First-principles data

Formula & Symmetry & Case & Functional & Remark & Result & observed \\
\hline
V4Ru8GaSi3 & Pmmm & - & r²SCAN & - & magnetic moment 0.2 Bohr magnetons per atom & - \\
orthorhombic cesium lead bromide (CsPbBr$_3$) & Cmcm & - & EV93 & - & calculated E$_g$ 3.3 eV & - \\
PtSi2 & Pnnm & - & HISS & - & volume per atom 16 Å3/atom & - \\
monoclinic La$_5$YC$_3$Se$_3$ & Cm & - & PBEsol & - & highest Γ-point phonon frequency of the simulation cell 395.3 cm-1 & - \\
rhombohedral indium aluminum phosphide (InAl$_3$P$_4$) & R3m & $\mathrm{Ti_{In}}$, 1 in 4 & PBEsol & - & substitution energy -0.2 eV & - \\
orthorhombic tantalum boride (Ta$_3$B$_4$) & Immm & - & vdW-DF2 & - & density of states within about 0.4 eV of the Fermi energy 0.276 states/eV per atom & - \\
6R-TaSe$_2$ & R3m & - & MS1 & - & density of states within about 0.4 eV of the Fermi energy 0.531 states/eV per atom & - \\
trigonal manganese chromium oxide (MnCr$_2$O$_8$) & P$\bar{3}$ & 2D sheet, 1 layer & r2SCAN+rVV10 & - & electron affinity χ 7.1 eV & - \\
tetragonal rubidium iridium oxide (Rb$_4$IrO$_4$) & I4/m & - & GW (G₀W₀@r2SCAN) & not the ground state & calculated largest spacing between adjacent energy levels near the Fermi level 2.856 eV; calculated energy gap between occupied and unoccupied states 2.856 eV & - \\
hexagonal RhAl$_2$ intermetallic & P$\bar{6}$2m & - & HSE06 & - & calculated E$_g$ 0.0 eV & - \\
CdHg2Zn2S5 & R3m & (11-20) surface, 6.0 Å film & PBEsol & - & electron affinity χ 4.3 eV & - \\
rhombohedral MgSnSi$_2$O$_6$ & R3 & 2D sheet, 2 layers & r2SCAN+D3(BJ) & - & cleavage energy E$_{cl}$ 0.4 J/m2 & - \\
BaMnPF & P4/nmm & - & PBEsol & - & magnetic moment 0.3 Bohr magnetons per atom & - \\
V & Im-3m & (001) surface, 8.9 Å film & r2SCAN+rVV10 & doubtful: a missing or small moment may come from starting with too little spin, or none & work function Φ 3.9 eV & V (Im-3m): work function = 4.1 eV (W0 in W = W0 + alpha T, extrapolated to 0 K, thermionic emission) \\
rhombohedral Y$_4$PdAg$_2$Ga intermetallic & R$\bar{3}$m & (10$\bar{1}$0) facet, 7.2 Å film & PET-OMAD-S (machine-learned potential) & - & surface energy per unit area 1.1 J/m2 & - \\
orthorhombic Ni$_7$PdCu$_4$Sn$_4$ intermetallic & Pmmm & - & MS1 & doubtful: it includes the strain energy of another functional's geometry & ΔE$_{mix}$ vs. Pmmm Pd$_2$CuSn and Pmmm Ni$_2$CuSn 13.19 meV per atom & - \\
rhombohedral Mg$_2$NiCu$_3$ intermetallic & R$\bar{3}$m & $\mathrm{Zn_{Mg}}$, 1 in 8 & PET-MAD-S 1.6 (machine-learned potential) & - & substitution energy 0.3 eV & - \\
orthorhombic barium hafnium selenide (BaHfSe$_3$) & Cmcm & (001) facet, 10.4 Å film & r²SCAN & - & calculated E$_g$ 1.5 eV & - \\
tetragonal niobium chromium boride (Nb$_2$CrB$_2$) & P4/mbm & - & LDA & - & formation energy -0.7 eV/atom & - \\
rhombohedral Ta$_7$Mo intermetallic & R$\bar{3}$m & - & rev-vdW-DF2 & - & calculated E$_g$ 0.0 eV & - \\
Chevrel-phase NpMo$_6$Se$_8$ & - & $\mathrm{Nb_{Mo}}$, 1 in 12 & PBEsol & - & total spin moment m$_s$ of the cell 7.205 μB; largest local spin magnetic moment μ$_{spin}$ 3.516 μB & - \\
trigonal Zr$_6$C$_2$N & P$\bar{3}$1m & $\mathrm{Nb_{Zr}}$, 1 in 18 & PBEsol & - & density of states within about 0.4 eV of the Fermi energy 0.837 states/eV per atom & - \\
cubic MgTiCu$_4$ intermetallic & F$\bar{4}$3m & $\mathrm{Hf_{Ti}}$, 1 in 4 & r²SCAN & - & lattice parameter a 6.900 angstrom; average distance from the dopant site to its 16 nearest neighbors 2.911 angstrom; ΔV/V (per-atom volumes) 1.093 % & - \\
tetragonal Rh$_2$CuAl$_3$ intermetallic & P4/mmm & (110) facet, 8.3 Å film & PBEsol & - & work function Φ 4.8 eV & - \\
Fe3Al2B2 & Cmmm & (110) surface, 8.5 Å film & HISS & - & density of states within about 0.2 eV of the Fermi energy 0.198 states/eV per atom; spin polarization near the Fermi level -4.56 %; largest local spin magnetic moment μ$_{spin}$ 2.813 μB & - \\
orthorhombic strontium nickel silicide (Sr$_2$NiSi$_3$) & Pmm2 & $\mathrm{Fe_{Ni}}$, 1 in 4 & HSE06 & - & density of states within about 0.4 eV of the Fermi energy 0.252 states/eV per atom; spin polarization near the Fermi level -0.67 %; total spin moment m$_s$ of the cell 2.991 μB; largest local spin magnetic moment μ$_{spin}$ 2.970 μB & - \\
orthorhombic UBC & Cmcm & - & r2SCAN+SOC & - & calculated E$_g$ 0.0 eV & - \\
trigonal TlCdSbBr$_6$(11$\bar{2}$0) slab & P312 & 3.6 Å film & PBEsol & - & electron affinity χ 4.2 eV & - \\
tetragonal IrNi$_5$Zn$_4$ intermetallic & P4/mmm & (101) facet, 7.8 Å film & r²SCAN & - & density of states within about 0.2 eV of the Fermi energy 0.753 states/eV per atom & - \\
Y2Pt3ZnGa4 & P-4m2 & neutral Zn-on-Y antisite, 30-atom cell, from the pure elements & r²SCAN & - & ΔE$_f$ 3.6 eV & - \\
rhombohedral calcium palladium silicide (Ca$_2$Pd$_6$Si) & R$\bar{3}$m & (0001) facet, 20.2 Å film & PBEsol & - & mean nearest-neighbour (NN) spacing 2.440 angstrom; slab thickness between the outermost nuclei 17.83 angstrom; shortest interatomic contact 2.267 angstrom & - \\
cubic NbMnIrAl intermetallic & F$\bar{4}$3m & (110) facet, 6.4 Å film & r²SCAN & - & density of states within about 0.2 eV of the Fermi energy 0.621 states/eV per atom; spin polarization near the Fermi level 24.71 %; largest local spin magnetic moment μ$_{spin}$ 4.264 μB & - \\